Crystal; Symmetry; Method; Remark; Result
ZrTi2 intermetallic; C2/m, monoclinic; r2SCAN meta-GGA; -; "E_compound − E_competing phases 59 meV per atom; DOS(EF) 1.02 per eV per atom"
SbSe; Pbcm; r²SCAN+rVV10; -; E_compound − E_competing phases 25 meV per atom
NaYSnTe3; Imm2; r²SCAN+rVV10; -; E_compound − E_competing phases 35 meV per atom
CaZr2O2N2; Cmc21, orthorhombic; rev-vdW-DF2; -; E_compound − E_competing phases 7 meV per atom
Na4GaAlTa2O10; Pmc21; r2SCAN meta-GGA; -; E_compound − E_competing phases 22 meV per atom
MgGe4Te5; I4, tetragonal; r²SCAN+rVV10; with spin-orbit coupling; E_compound − E_competing phases 51 meV per atom
AlTi4Si2N8; R3m, rhombohedral; r2SCAN meta-GGA; -; "E_compound − E_competing phases 78 meV per atom; DOS(EF) 0.21 per eV per atom"
NaTa3Ir3CuSnGeSb2; R3m, rhombohedral; r2SCAN meta-GGA; -; "E_compound − E_competing phases 26 meV per atom; energy of cohesion 5.70 eV atom⁻¹"
P-AuBr; -; r2SCAN meta-GGA; -; E_compound − E_competing phases -22 meV per atom
Ta2V4O9 (tantalum vanadium oxide); R-3c, rhombohedral; r²SCAN+U; -; E_compound − E_competing phases 49 meV per atom
Cd2AuGaTe4 (cadmium gold gallium telluride); I-4, tetragonal; r²SCAN+rVV10; with spin-orbit coupling; E_compound − E_competing phases 42 meV per atom
ordered Ge0.5Si0.5Se; P21/m, monoclinic; r²SCAN+rVV10; -; "E_compound − E_competing phases 108 meV per atom; energy of cohesion 3.84 eV atom⁻¹"